With DFT-r2SCAN, we obtain for an O atom (bonded to 1 Ga and 3 Zn; 2.82 Å from the defect) at interstitial H (charge +1; as a hydroxyl; nearest metals Ga at 2.4 Å, Ga at 2.6 Å, Zn at 2.6 Å, Zn at 2.9 Å and Ga at 3.0 Å) in amorphous InGaZnO4 of low density (5.53 g/cm³) (remark: not checked against measurements; a learned potential made the glass; without the cell's charged background, about 0.2 eV higher per unit of positive charge; with the core hole its sign may differ) an initial-state O 1s core-level shift (CLS) from the mean O binding energy in the defect-free film of 0.26 eV and a change in the atom's initial-state O 1s binding energy on introducing the defect of 0.00 eV.
With DFT-r2SCAN, we obtain for an O atom (of a hydroxyl; neighbours Zn at 1.90 Å (which has 4 O), In at 2.10 Å (6 O); H at 1.011 Å; 1.01 Å from the defect) at interstitial H (charge -1; as a hydroxyl; nearest metals Zn at 2.3 Å, Zn at 2.4 Å, In at 2.5 Å, In at 2.7 Å and In at 3.3 Å) in amorphous 2:1:2 indium-gallium-zinc oxide (remark: not checked against measurements; a learned potential made the glass; metals trap two of the electrons, and in HSE06 such forms are almost never as stable as charge +1; includes a lasting rearrangement of the glass; without the cell's charged background, about 0.2 eV higher per unit of positive charge; with the core hole its sign may differ) an initial-state O 1s core-level shift (CLS) from the mean O binding energy in the defect-free film of -0.15 eV and a change in the atom's initial-state O 1s binding energy on introducing the defect of 0.24 eV.
Calculations on an O atom (bonded to 3 Ga; 2.00 Å from the defect) at interstitial H (charge +1; as a hydroxyl; nearest metals In at 2.6 Å, Ga at 2.6 Å, In at 2.7 Å, Ga at 2.8 Å and In at 2.8 Å) in amorphous 2:1:1 indium-gallium-zinc oxide with DFT-r2SCAN (remark: not checked against measurements; a learned potential made the glass; without the cell's charged background, about 0.2 eV higher per unit of positive charge; with the core hole its sign may differ) yield an initial-state O 1s core-level shift (CLS) from the mean O binding energy in the defect-free film of 0.35 eV and a change in the atom's initial-state O 1s binding energy on introducing the defect of 0.23 eV.
With DFT-r2SCAN, we obtain for an O atom (bonded to 2 In and 1 Ga; 2.86 Å from the defect) at an O vacancy (charge 0; the missing O was bonded to 1 Ga and 3 Zn; nearest metals Ga at 1.4 Å, Zn at 1.7 Å, Zn at 2.0 Å, Zn at 2.2 Å and In at 2.9 Å) in amorphous In-Ga-Zn oxide (In:Ga:Zn = 1:1:2) (remark: not checked against measurements; a learned potential made the glass; with the core hole its sign may differ) an initial-state O 1s core-level shift (CLS) from the mean O binding energy in the defect-free film of -0.43 eV and a change in the atom's initial-state O 1s binding energy on introducing the defect of -0.17 eV.
Calculations on an O atom (bonded to 2 In and 1 Ga; 2.78 Å from the defect) at an O vacancy holding one H (charge -1; as H on metal; the missing O was bonded to 3 In; nearest metals In at 1.7 Å, In at 2.1 Å, In at 2.3 Å, Ga at 3.0 Å and Zn at 3.1 Å) in amorphous 4:2:3 indium-gallium-zinc oxide with DFT-r2SCAN (remark: not checked against measurements; a learned potential made the glass; it may ionize in a larger cell; metals trap two of the electrons, and in HSE06 such forms are almost never as stable as charge +1; without the cell's charged background, about 0.2 eV higher per unit of positive charge; with the core hole its sign may differ) yield an initial-state O 1s core-level shift (CLS) from the mean O binding energy in the defect-free film of 0.06 eV and a change in the atom's initial-state O 1s binding energy on introducing the defect of 0.46 eV.
Calculations on an O atom (bonded to 2 Ga and 1 Zn; 3.51 Å from the defect) at interstitial H (charge -1; as a hydroxyl; nearest metals Ga at 2.3 Å, Zn at 2.5 Å, Ga at 2.8 Å, Zn at 2.8 Å and Ga at 2.9 Å) in amorphous 1:3:2 indium-gallium-zinc oxide with DFT-r2SCAN (remark: not checked against measurements; a learned potential made the glass; metals trap two of the electrons, and in HSE06 such forms are almost never as stable as charge +1; without the cell's charged background, about 0.2 eV higher per unit of positive charge; with the core hole its sign may differ) yield an initial-state O 1s core-level shift (CLS) from the mean O binding energy in the defect-free film of -0.15 eV and a change in the atom's initial-state O 1s binding energy on introducing the defect of 0.06 eV.
With DFT-r2SCAN, we obtain for an O atom (bonded to 1 Ga and 3 Zn; 3.58 Å from the defect) at interstitial H (charge -1; as a hydroxyl; nearest metals Zn at 2.5 Å, Zn at 2.7 Å, Zn at 2.8 Å, Ga at 2.9 Å and Ga at 3.0 Å) in amorphous Ga-Zn-O with Ga:Zn = 1:2 (remark: not checked against measurements; a learned potential made the glass; it may ionize in a larger cell; metals trap two of the electrons, and in HSE06 such forms are almost never as stable as charge +1; without the cell's charged background, about 0.2 eV higher per unit of positive charge; with the core hole its sign may differ) an initial-state O 1s core-level shift (CLS) from the mean O binding energy in the defect-free film of 0.42 eV and a change in the atom's initial-state O 1s binding energy on introducing the defect of 0.02 eV.
Calculations on an O atom (bonded to 1 In and 2 Ga; 2.92 Å from the defect) at an O vacancy holding one H (charge -1; as H on metal; the missing O was bonded to 1 In and 3 Ga; nearest metals In at 2.0 Å, Ga at 2.1 Å, Ga at 2.2 Å, Ga at 2.4 Å and Ga at 3.2 Å) in amorphous In-Ga-O with In:Ga = 1:2 with DFT-r2SCAN (remark: not checked against measurements; a learned potential made the glass; metals trap two of the electrons, and in HSE06 such forms are almost never as stable as charge +1; without the cell's charged background, about 0.2 eV higher per unit of positive charge; with the core hole its sign may differ) yield an initial-state O 1s core-level shift (CLS) from the mean O binding energy in the defect-free film of 0.12 eV and a change in the atom's initial-state O 1s binding energy on introducing the defect of 0.03 eV.
Calculations on an O atom (bonded to 3 In and 1 Ga; 3.27 Å from the defect) at interstitial H (charge -1; as H on metal; nearest metals Zn at 1.7 Å, In at 1.9 Å, Zn at 2.5 Å, Ga at 3.0 Å and In at 3.1 Å) in amorphous 3:1:1 indium-gallium-zinc oxide with DFT-r2SCAN (remark: not checked against measurements; a learned potential made the glass; usually not the lowest form at this charge; without the cell's charged background, about 0.2 eV higher per unit of positive charge; with the core hole its sign may differ) yield an initial-state O 1s core-level shift (CLS) from the mean O binding energy in the defect-free film of 0.55 eV and a change in the atom's initial-state O 1s binding energy on introducing the defect of -0.10 eV.
With DFT-r2SCAN, we obtain for an O atom (bonded to 3 In; 3.19 Å from the defect) at an O vacancy (charge +2; the missing O was bonded to 4 In; nearest metals In at 2.3 Å, In at 2.5 Å, In at 2.6 Å, In at 2.7 Å and Zn at 3.2 Å) in amorphous In-Zn oxide (In:Zn = 5:1) (remark: not checked against measurements; a learned potential made the glass; without the cell's charged background, about 0.2 eV higher per unit of positive charge; with the core hole its sign may differ) an initial-state O 1s core-level shift (CLS) from the mean O binding energy in the defect-free film of 0.02 eV and a change in the atom's initial-state O 1s binding energy on introducing the defect of -0.03 eV.
Calculations on the model's only O atom bonded to two Hf in the amorphous HfO2 in a stack of amorphous HfO2 sandwiched between TaN(001) electrodes with PBEsol on r2SCAN geometries (remark: atoms' shifts narrowly missed their lab check; one small model of the interface; the shift's zero is unsure by a few tenths of an eV) yield an initial-state O 1s binding-energy shift (relative to the mean line 3 to 5.5 Å from the metal in the amorphous HfO2) of -0.34 eV.
Calculations on an O atom (bonded to 1 Ga and 2 Zn; 3.40 Å from the defect) at interstitial H (charge -1; as a hydroxyl; nearest metals Zn at 2.4 Å, Zn at 2.4 Å, Zn at 2.6 Å, Zn at 2.6 Å and Zn at 2.7 Å) in amorphous Ga-Zn-O with Ga:Zn = 1:5 with DFT-r2SCAN (remark: not checked against measurements; a learned potential made the glass; metals trap two of the electrons, and in HSE06 such forms are almost never as stable as charge +1; includes a lasting rearrangement of the glass; without the cell's charged background, about 0.2 eV higher per unit of positive charge; with the core hole its sign may differ) yield an initial-state O 1s core-level shift (CLS) from the mean O binding energy in the defect-free film of -0.14 eV and a change in the atom's initial-state O 1s binding energy on introducing the defect of -0.01 eV.
Calculations on an O atom (bonded to 4 In; 3.90 Å from the defect) at an O vacancy holding two H (charge 0; as two H on metals; the missing O was bonded to 4 In; nearest metals In at 1.8 Å, In at 2.4 Å, In at 2.5 Å, In at 3.1 Å and In at 3.7 Å) in In2O3 in the amorphous phase with DFT-r2SCAN (remark: not checked against measurements; a learned potential made the glass; with the core hole its sign may differ) yield an initial-state O 1s core-level shift (CLS) from the mean O binding energy in the defect-free film of 0.31 eV and a change in the atom's initial-state O 1s binding energy on introducing the defect of 0.03 eV.
With DFT-r2SCAN, we obtain for an O atom (bonded to 2 In and 1 Ga; 3.76 Å from the defect) at an O vacancy (charge +2; the missing O was bonded to 3 In; nearest metals In at 2.3 Å, In at 2.5 Å, In at 2.6 Å, In at 2.6 Å and Ga at 3.5 Å) in amorphous In-Ga-O with In:Ga = 3:1 (remark: not checked against measurements; a learned potential made the glass; without the cell's charged background, about 0.2 eV higher per unit of positive charge; with the core hole its sign may differ) an initial-state O 1s core-level shift (CLS) from the mean O binding energy in the defect-free film of -0.15 eV and a change in the atom's initial-state O 1s binding energy on introducing the defect of -0.23 eV.
Calculations on an O atom (bonded to 4 In; 3.56 Å from the defect) at an O vacancy (charge +2; the missing O was bonded to 2 In and 1 Ga; nearest metals In at 2.1 Å, In at 2.4 Å, Ga at 2.6 Å, Ga at 3.6 Å and In at 3.7 Å) in amorphous In-Ga oxide (In:Ga = 1:1) with DFT-r2SCAN (remark: not checked against measurements; a learned potential made the glass; includes a lasting rearrangement of the glass; without the cell's charged background, about 0.2 eV higher per unit of positive charge; with the core hole its sign may differ) yield an initial-state O 1s core-level shift (CLS) from the mean O binding energy in the defect-free film of -0.40 eV and a change in the atom's initial-state O 1s binding energy on introducing the defect of -0.01 eV.
With DFT-r2SCAN, we obtain for an O atom (bonded to 3 In; 3.77 Å from the defect) at interstitial H (charge -1; as a hydroxyl; nearest metals In at 2.6 Å, Ga at 2.7 Å, In at 2.7 Å, In at 2.7 Å and In at 2.8 Å) in amorphous 10:1:1 indium-gallium-zinc oxide (remark: not checked against measurements; a learned potential made the glass; it may ionize in a larger cell; metals trap two of the electrons, and in HSE06 such forms are almost never as stable as charge +1; without the cell's charged background, about 0.2 eV higher per unit of positive charge; with the core hole its sign may differ) an initial-state O 1s core-level shift (CLS) from the mean O binding energy in the defect-free film of -0.56 eV and a change in the atom's initial-state O 1s binding energy on introducing the defect of 0.03 eV.
Calculations on an O atom (bonded to 4 In; 3.86 Å from the defect) at an O vacancy (charge +2; the missing O was bonded to 3 In and 1 Ga; nearest metals In at 2.3 Å, In at 2.3 Å, Ga at 2.5 Å, In at 2.6 Å and In at 3.4 Å) in amorphous 5:1:3 indium-gallium-zinc oxide with DFT-r2SCAN (remark: not checked against measurements; a learned potential made the glass; without the cell's charged background, about 0.2 eV higher per unit of positive charge; with the core hole its sign may differ) yield an initial-state O 1s core-level shift (CLS) from the mean O binding energy in the defect-free film of 0.36 eV and a change in the atom's initial-state O 1s binding energy on introducing the defect of 0.26 eV.
With DFT-r2SCAN, we obtain for an O atom (bonded to 3 In and 1 Zn; 3.89 Å from the defect) at interstitial H (charge -1; as a hydroxyl; nearest metals In at 2.4 Å, In at 2.5 Å, In at 2.8 Å, In at 2.9 Å and In at 2.9 Å) in amorphous 4:1:1 indium-gallium-zinc oxide (remark: not checked against measurements; a learned potential made the glass; it may ionize in a larger cell; metals trap two of the electrons, and in HSE06 such forms are almost never as stable as charge +1; includes a lasting rearrangement of the glass; without the cell's charged background, about 0.2 eV higher per unit of positive charge; with the core hole its sign may differ) an initial-state O 1s core-level shift (CLS) from the mean O binding energy in the defect-free film of 0.83 eV and a change in the atom's initial-state O 1s binding energy on introducing the defect of 0.17 eV.
With DFT-r2SCAN, we obtain for an O atom (bonded to 3 Ga; 3.79 Å from the defect) at interstitial H (charge -1; as a hydroxyl; nearest metals Ga at 2.5 Å, Ga at 2.5 Å, Zn at 2.6 Å, Zn at 2.7 Å and Ga at 3.1 Å) in amorphous Ga-Zn-O with Ga:Zn = 2:1 (remark: not checked against measurements; a learned potential made the glass; metals trap two of the electrons, and in HSE06 such forms are almost never as stable as charge +1; includes a lasting rearrangement of the glass; without the cell's charged background, about 0.2 eV higher per unit of positive charge; with the core hole its sign may differ) an initial-state O 1s core-level shift (CLS) from the mean O binding energy in the defect-free film of 0.27 eV and a change in the atom's initial-state O 1s binding energy on introducing the defect of -0.24 eV.
Calculations on an O atom (bonded to 3 In and 1 Zn; 2.56 Å from the defect) at interstitial H (charge +1; as a hydroxyl; nearest metals Ga at 2.4 Å, In at 2.6 Å, In at 2.7 Å, In at 2.8 Å and In at 3.1 Å) in amorphous 2:1:3 indium-gallium-zinc oxide with DFT-r2SCAN (remark: not checked against measurements; a learned potential made the glass; without the cell's charged background, about 0.2 eV higher per unit of positive charge; with the core hole its sign may differ) yield an initial-state O 1s core-level shift (CLS) from the mean O binding energy in the defect-free film of 0.43 eV and a change in the atom's initial-state O 1s binding energy on introducing the defect of 0.04 eV.
Calculations on an O atom (bonded to 2 In and 2 Ga; 3.12 Å from the defect) at an O vacancy holding one H (charge +1; as H on metal; the missing O was bonded to 2 In and 1 Ga; nearest metals Ga at 1.9 Å, In at 2.0 Å, In at 2.1 Å, Ga at 3.4 Å and In at 3.6 Å) in amorphous In-Ga-O with In:Ga = 2:1 with DFT-r2SCAN (remark: not checked against measurements; a learned potential made the glass; without the cell's charged background, about 0.2 eV higher per unit of positive charge; with the core hole its sign may differ) yield an initial-state O 1s core-level shift (CLS) from the mean O binding energy in the defect-free film of -0.45 eV and a change in the atom's initial-state O 1s binding energy on introducing the defect of 0.06 eV.
With DFT-r2SCAN, we obtain for an O atom (bonded to 4 In; 3.02 Å from the defect) at an O vacancy holding two H (charge 0; as two H on metals; the missing O was bonded to 2 In and 2 Zn; nearest metals In at 2.1 Å, Zn at 2.2 Å, Zn at 2.3 Å, In at 2.3 Å and Zn at 3.3 Å) in amorphous In-Zn-O with In:Zn = 2:1 (remark: not checked against measurements; a learned potential made the glass; with the core hole its sign may differ) an initial-state O 1s core-level shift (CLS) from the mean O binding energy in the defect-free film of 0.32 eV and a change in the atom's initial-state O 1s binding energy on introducing the defect of -0.04 eV.
With DFT-r2SCAN, we obtain for an O atom (bonded to 3 Ga; 3.68 Å from the defect) at interstitial H (charge -1; as H on metal; nearest metals Ga at 1.5 Å, Ga at 1.8 Å, Ga at 3.0 Å, Ga at 3.1 Å and Ga at 3.2 Å) in amorphous Ga-Zn-O with Ga:Zn = 5:1 (remark: not checked against measurements; a learned potential made the glass; usually not the lowest form at this charge; without the cell's charged background, about 0.2 eV higher per unit of positive charge; with the core hole its sign may differ) an initial-state O 1s core-level shift (CLS) from the mean O binding energy in the defect-free film of -0.33 eV and a change in the atom's initial-state O 1s binding energy on introducing the defect of -0.30 eV.
Calculations on an O atom (bonded to 3 Ga; 3.24 Å from the defect) at interstitial H (charge -1; as a hydroxyl; nearest metals Ga at 2.6 Å, Ga at 2.6 Å, Ga at 2.8 Å, Ga at 2.8 Å and Ga at 2.9 Å) in Ga2O3 in the amorphous phase with DFT-r2SCAN (remark: not checked against measurements; a learned potential made the glass; metals trap two of the electrons, and in HSE06 such forms are almost never as stable as charge +1; without the cell's charged background, about 0.2 eV higher per unit of positive charge; with the core hole its sign may differ) yield an initial-state O 1s core-level shift (CLS) from the mean O binding energy in the defect-free film of -0.18 eV and a change in the atom's initial-state O 1s binding energy on introducing the defect of 0.03 eV.
Calculations on an O atom (bonded to 1 In, 1 Ga and 1 Zn; 2.67 Å from the defect) at an O vacancy holding one H (charge -1; as H on metal; the missing O was bonded to 1 In and 2 Ga; nearest metals Ga at 1.9 Å, In at 2.5 Å, Ga at 2.7 Å, In at 3.0 Å and In at 3.6 Å) in amorphous 1:2:1 indium-gallium-zinc oxide with DFT-r2SCAN (remark: not checked against measurements; a learned potential made the glass; metals trap two of the electrons, and in HSE06 such forms are almost never as stable as charge +1; includes a lasting rearrangement of the glass; without the cell's charged background, about 0.2 eV higher per unit of positive charge; with the core hole its sign may differ) yield an initial-state O 1s core-level shift (CLS) from the mean O binding energy in the defect-free film of -0.27 eV and a change in the atom's initial-state O 1s binding energy on introducing the defect of 0.01 eV.
Calculations on an O atom (bonded to 2 In and 1 Ga; 2.63 Å from the defect) at an O vacancy holding one H (charge +1; as H on metal; the missing O was bonded to 3 In and 1 Zn; nearest metals Zn at 1.8 Å, In at 2.1 Å, In at 2.5 Å, In at 2.6 Å and Zn at 3.6 Å) in amorphous 3:1:2 indium-gallium-zinc oxide with DFT-r2SCAN (remark: not checked against measurements; a learned potential made the glass; without the cell's charged background, about 0.2 eV higher per unit of positive charge; with the core hole its sign may differ) yield an initial-state O 1s core-level shift (CLS) from the mean O binding energy in the defect-free film of 0.12 eV and a change in the atom's initial-state O 1s binding energy on introducing the defect of 0.33 eV.
Calculations on an O atom (of a hydroxyl; neighbours Zn at 1.93 Å (which has 4 O), In at 2.13 Å (6 O), In at 2.29 Å (5 O); H at 1.044 Å; 1.04 Å from the defect) at interstitial H (charge -1; as a hydroxyl; nearest metals Zn at 2.3 Å, Ga at 2.4 Å, Ga at 2.4 Å, In at 2.8 Å and In at 2.9 Å) in amorphous 2:2:1 indium-gallium-zinc oxide with DFT-r2SCAN (remark: not checked against measurements; a learned potential made the glass; it may ionize in a larger cell; metals trap two of the electrons, and in HSE06 such forms are almost never as stable as charge +1; without the cell's charged background, about 0.2 eV higher per unit of positive charge; with the core hole its sign may differ) yield an initial-state O 1s core-level shift (CLS) from the mean O binding energy in the defect-free film of -0.28 eV and a change in the atom's initial-state O 1s binding energy on introducing the defect of -0.30 eV.
Calculations on an O atom (bonded to 3 Ga; 3.97 Å from the defect) at an O vacancy (charge +2; the missing O was bonded to 3 Ga; nearest metals Ga at 1.8 Å, Ga at 2.1 Å, Ga at 2.3 Å, In at 2.8 Å and Ga at 3.3 Å) in amorphous 1:4:1 indium-gallium-zinc oxide with DFT-r2SCAN (remark: not checked against measurements; a learned potential made the glass; includes a lasting rearrangement of the glass; without the cell's charged background, about 0.2 eV higher per unit of positive charge; with the core hole its sign may differ) yield an initial-state O 1s core-level shift (CLS) from the mean O binding energy in the defect-free film of 0.53 eV and a change in the atom's initial-state O 1s binding energy on introducing the defect of 0.81 eV.